First-principles data

## K2PbMo2O8 [R-3m]
PBEsol results
remark: doubtful
effective mass of electrons: 1.46 m_0

## Cs2PdTe2 [Immm]
rMS-RPBEl results
effective mass of electrons: 0.68 m_0

## HgAl4Sb4Te [Cm]
r2SCAN results
effective mass of electrons: 0.10 m_0

## Na2ScO6I [R-3]
PBEsol results
effective mass of electrons: 0.73 m_0

## tetragonal CaTiO3
mBEEF results
remark: doubtful
effective mass of electrons: 0.85 m_0

## CuAl2AsSe2 [F222]
PBEsol results
remark: doubtful: it relaxed to a cell whose proportions differ from the given one's by over 8%
effective mass of electrons: 0.13 m_0

## SnZnSSe [P3m1], nanosheet, 3-layer slab
rVV10 results
effective mass of electrons: 0.16 m_0

## MgCd4Se2Te3 [R3m]
BEEF-vdW results
effective mass of electrons: 0.08 m_0

## BaSbSe2F [P21/c], nanosheet, 1L
rVV10 results
effective mass of electrons: 0.25 m_0

## Ba8Sb3AsH4 [I4mm]
HSE06 results
effective mass of electrons: 0.26 m_0

## BiSbSe3 [Pmn21], nanosheet, 1L
SG4 results
effective mass of electrons: 0.13 m_0

## BaSr3Cd4Sb4Br4 [Pm]
PBEsol results
remark: doubtful: the gap is so narrow that the bands may be inverted
effective mass of electrons: 0.08 m_0

## K4InBr4Cl [I4/m]
r2SCAN results
effective mass of electrons: 0.71 m_0

## AgAu3Hg4SeS3 [P1]
SOGGA results
effective mass of electrons: 0.20 m_0

## Ba3Sr5S8 [Amm2]
r2SCAN results
effective mass of electrons: 0.59 m_0

## Be2Ge2PAs3 [C2]
LDA results
effective mass of electrons: 0.30 m_0